Simulation summary

Si0.621N0.379:H glass (5 at.% H, ρ = 2.569 g/cm³) by r²SCAN+rVV10 (remark: a learned potential made the glass) → phonon heat capacity Cv(500 K) in the harmonic approximation 0.938 J g⁻¹ K⁻¹, phonon heat capacity Cv(600 K) in the harmonic approximation 0.990 J g⁻¹ K⁻¹
amorphous Si39Te61 by r²SCAN+rVV10 (remark: a learned potential made the glass) → phonon heat capacity Cv(500 K) in the harmonic approximation 0.271 J g⁻¹ K⁻¹, phonon heat capacity Cv(600 K) in the harmonic approximation 0.274 J g⁻¹ K⁻¹
Ge-S-Se glass (32 at.% S and 21 at.% Se, balance Ge) by r²SCAN+rVV10 (remark: a learned potential made the glass) → phonon heat capacity Cv(100 K) in the harmonic approximation 0.251 J g⁻¹ K⁻¹, phonon heat capacity Cv(150 K) in the harmonic approximation 0.314 J g⁻¹ K⁻¹, phonon heat capacity Cv(200 K) in the harmonic approximation 0.348 J g⁻¹ K⁻¹, phonon heat capacity Cv(250 K) in the harmonic approximation 0.367 J g⁻¹ K⁻¹, phonon heat capacity Cv(300 K) in the harmonic approximation 0.379 J g⁻¹ K⁻¹, phonon heat capacity Cv(400 K) in the harmonic approximation 0.391 J g⁻¹ K⁻¹
tantalum titanium bismuth oxide glass (Ta0.5Ti0.35Bi0.15O2.175) by r²SCAN+rVV10 (remark: a learned potential made the glass) → phonon heat capacity Cv(100 K) in the harmonic approximation 0.145 J g⁻¹ K⁻¹, phonon heat capacity Cv(150 K) in the harmonic approximation 0.215 J g⁻¹ K⁻¹, phonon heat capacity Cv(200 K) in the harmonic approximation 0.269 J g⁻¹ K⁻¹, phonon heat capacity Cv(250 K) in the harmonic approximation 0.310 J g⁻¹ K⁻¹, phonon heat capacity Cv(300 K) in the harmonic approximation 0.340 J g⁻¹ K⁻¹, phonon heat capacity Cv(400 K) in the harmonic approximation 0.380 J g⁻¹ K⁻¹